DFT results

## HfCl₄ on a fluorinated rutile GeO₂(110) slab with 5.6 terminal and 5.6 bridging F per square nanometre, coverage 0.93 × 10¹⁴ cm⁻², molecular state
r2SCAN+rVV10 results
shortest bond from adsorbate Hf to surface F: 2.48 Å
largest change in Hf-Cl bond length on adsorption: 0.043 Å

## gas-phase dissociative electron attachment e⁻ + In(NHMe) → In⁻ + NHMe
r2SCAN-D4//ωB97X-D3(BJ) results
remark: not checked against measurements; an atom's spin-orbit lowering may be too small
thermochemical threshold energy at 0 K: 2.10 eV

## gas-phase protolysis Ir(EtCp)(cod) + HI → Ir(cod)I + EtCpH, EtCpH: 1-ethylcyclopentadiene, cod: 1,5-cyclooctadiene
ωB97X-D3(BJ) results
Ir-C distance (reacting bond in the first reactant): 2.21 Å
Ir-C Mayer bond order (reacting bond in the first reactant): 1.95
Hirshfeld charge on the Ir in the first reactant: 0.19 e
H-I distance (reacting bond in the second reactant): 1.61 Å
H-I Mayer bond order (reacting bond in the second reactant): 0.99

## amorphous Ga-Zn oxide (Ga:Zn = 1:5), O atom (bonded to 5 Zn at 2.02 to 2.30 Å), defect-free, quenched sample 1
r²SCAN results
remark: such values missed their lab check; a learned potential made the glass
quadrupole coupling C_Q of ¹⁷O: -1.69 MHz
field-gradient asymmetry η: 0.76

## breakdown of Al(CH₃)Br₂ already adsorbed on Al/Sc-terminated Al₃Sc(111) into AlBr₂* and CH₃*
harmonic transition-state theory on optB88-vdW//rev-vdW-DF2 results
remark: the same calculation in rev-vdW-DF2 missed its lab check on barriers
log10 of the forward rate constant in s⁻¹ (200 °C): 2.3
log10 of the forward rate constant in s⁻¹ (300 °C): 4.0
log10 of the forward rate constant in s⁻¹ (400 °C): 5.1
log10 of the backward rate constant in s⁻¹ (300 °C, per site at unit coverages): 7.8
log10 of the reaction probability per collision from the gas (300 °C): 0.0

## Cl on Sb's site in free-standing monolayer antimonene (buckled honeycomb)
r2SCAN+rVV10 + spin-orbit coupling results
remark: the same atoms are lower as another defect; such values missed their lab check
transition level above valence band (+1/0): -0.75 eV
transition level below conduction band (+1/0): 1.98 eV
transition level relative to the vacuum level (+1/0): -5.55 eV
transition level above valence band (0/-1): 1.10 eV
transition level below conduction band (0/-1): 0.13 eV
transition level relative to the vacuum level (0/-1): -3.70 eV

## Ru (P63/mmc), W on Ru's site at the prismatic ⟨a⟩ edge dislocation, Burgers vector 1/3⟨11-20⟩, line along [0001], glide plane (1-100), one defect per 8.5 Å of line
PBEsol results
remark: the same calculation in r2SCAN missed its lab check in other metals
binding energy to the dislocation (positive if they attract): 0.45 eV

## gas-phase reaction Si(NMe2)3(OtBu) → Si(NMe2)3 + OtBu
r2SCAN-D4//PBE0-D3(BJ) results
remark: not checked against measurements
bond dissociation enthalpy at 298 K: 471.9 kJ/mol

## *AlHF → *AlH + *F on the Al/Co-terminated CoAl(110) facet
rev-vdW-DF2 results
remark: this method missed its lab check
activation barrier from the adsorbed reactant: 1.52 eV

## amorphous InGaZnO₄ generated with a cooling rate of 3 K/ps, O atom (bonded to 2 In and 1 Ga; 3.89 Å from the defect) at interstitial H (charge +1; as a hydroxyl; nearest metals Zn at 2.4 Å, In at 2.6 Å, In at 2.7 Å, In at 2.8 Å and In at 2.8 Å)
LAK on r2SCAN geometries results
remark: such values missed their lab check; a learned potential made the glass
quadrupole coupling C_Q of ¹⁷O: 5.25 MHz

## intermediate structure along the reaction coordinate for gas-phase BH₃ addition to WOF₄ yielding WH(BH₂O)F₄, singlet, both breaking and forming bonds present
ωB97X-D3(BJ) results
entropy at 298 K and 1 bar relative to the separated reactants: -144.0 J/(mol K)
W-B distance (additional bond between the two reactants): 2.44 Å
W-B Mayer bond order (additional bond between the two reactants): 0.29
total Hirshfeld charge on the first reactant's atoms: 0.09 e

## fcc Ir(111) / melt-quenched Ta₃SiN₂ (≈ 10 Å) / fcc Ir(111) trilayer, lowest-E of 3 small samples, bottom → top, close-packed rows ∥, leads aligned
LAK + Landauer transport results
remark: the same calculation in r2SCAN missed its lab check on sharp joins of pure metals; a learned potential made the glass
specific resistance: 4.94 fΩ m²
mean electron reflection probability: 90.2 %
Landauer conductance per area: 0.1827 ×10¹⁵ S/m²